DFT results

Within PET-MAD-S 1.6 (machine-learned potential), a (11-20) slab of rhombohedral InGa<sub>4</sub>NAs<sub>4</sub> in R3m, #160 (d<sub>slab</sub> = 3.9 Å) is found to have a γ<sub>surf</sub> of 0.51 J/m2.

Within MACE-MPA-0 (machine-learned potential), a (10-11) slab of rhombohedral MoPd<sub>4</sub> in R-3m, #166 (d<sub>slab</sub> = 4.7 Å) is found to have a γ<sub>surf</sub> of 1.64 J/m2.

A (11-20) slab of trigonal CsRbCd<sub>2</sub>P<sub>2</sub> in P-3m1, #164 (d<sub>slab</sub> = 8.8 Å) was studied in PET-MAD-S 1.6 (machine-learned potential), where its γ<sub>surf</sub> equals 0.45 J/m2.

The (100) surface of PdAg2F5 in C2/c (10.0 Å film) was studied in BLYP (remark: doubtful: it includes the strain energy of another functional's geometry), where its γ<sub>surf</sub> equals 0.13 J/m2.

A (10-10) slab of hexagonal CaCu<sub>2</sub>Ge in P6<sub>3</sub>/mmc, #194 (d<sub>slab</sub> = 7.1 Å) was studied in PBEsol (remark: doubtful: this method may have relaxed the cell to another structure than the given one), where its γ<sub>surf</sub> equals 1.33 J/m2.

Within PBEsol, a (001) slab of orthorhombic BaCdS<sub>2</sub> in Pnma, #62 (d<sub>slab</sub> = 13.8 Å) is found to have a γ<sub>surf</sub> of 0.51 J/m2.

Within r²SCAN, a (110) slab of tetragonal Fe<sub>5</sub>Pt<sub>4</sub>Pd in P4/mmm, #123 (d<sub>slab</sub> = 5.7 Å) is found to have a γ<sub>surf</sub> of 2.22 J/m2.

A (110) slab of tetragonal MoNi<sub>2</sub>Zn in P4/mmm, #123 (d<sub>slab</sub> = 7.4 Å) was studied in PBEsol, where its γ<sub>surf</sub> equals 2.48 J/m2.

Within r²SCAN, a (110) slab of tetragonal Y<sub>4</sub>IrAg<sub>3</sub> in P4/mmm, #123 (d<sub>slab</sub> = 12.4 Å) is found to have a γ<sub>surf</sub> of 1.06 J/m2.

Within HSE06, the (100) surface of Si2C in I-4m2 (6.5 Å film) (remark: doubtful: it includes the strain energy of another functional's geometry) is found to have a γ<sub>surf</sub> of 1.67 J/m2.

Within r2SCAN+SOC, a (010) slab of monoclinic Ir<sub>2</sub>Al<sub>8</sub>Ge in C2/m, #12 (d<sub>slab</sub> = 14.2 Å) (remark: doubtful: it includes the strain energy of another functional's geometry) is found to have a γ<sub>surf</sub> of 1.33 J/m2.

A (010) slab of orthorhombic CdZn<sub>2</sub>STe<sub>2</sub> in Imm2, #44 (d<sub>slab</sub> = 12.8 Å) was studied in r2SCAN+SOC (remark: doubtful: it includes the strain energy of another functional's geometry), where its γ<sub>surf</sub> equals 0.35 J/m2.

A (110) slab of tetragonal TiPt<sub>2</sub>Cu in P4/mmm, #123 (d<sub>slab</sub> = 9.1 Å) was studied in LDA (remark: doubtful: it includes the strain energy of another functional's geometry), where its γ<sub>surf</sub> equals 1.72 J/m2.

Within r²SCAN, a (101) slab of tetragonal BaCo<sub>2</sub>N<sub>2</sub> in I4/mcm, #140 (d<sub>slab</sub> = 5.0 Å) is found to have a γ<sub>surf</sub> of 1.07 J/m2.

Within PBEsol+D3(BJ), a (100) slab of orthorhombic Ba<sub>2</sub>CdAsBi in Cmc2<sub>1</sub>, #36 (d<sub>slab</sub> = 9.4 Å) (remark: doubtful: it includes the strain energy of another functional's geometry) is found to have a γ<sub>surf</sub> of 0.85 J/m2.

Within SevenNet-l3i5 (machine-learned potential), a (110) slab of tetragonal Mg<sub>5</sub>Pd<sub>4</sub>Sn in P4/mmm, #123 (d<sub>slab</sub> = 4.4 Å) is found to have a γ<sub>surf</sub> of 0.78 J/m2.